DFT results

| Formula | Space group | System | Method | Result |
|---|---|---|---|---|
| BaY3Ru | P63/mmc | neutral Ba vacancy (VBa), 30-atom simulation cell | r2SCAN | density of states within about 0.4 eV of the Fermi level 0.957 states/eV per atom |
| Tl2PdCl3Br | Amm2 | Te-on-Br substitution (TeBr), site fraction 1/4 | r2SCAN | net spin moment of the cell 1 μB; largest spin moment on one atom 0.367 μB |
| Mg3PtGa3Ge2 | P-62m | - | r2SCAN | volume 17.6 Å³/atom |
| TaNbSi | Fmmm | Zr-on-Ta substitution (ZrTa), site fraction 1/12 | PBEsol | density of states within about 0.4 eV of the Fermi level 0.649 states/eV per atom |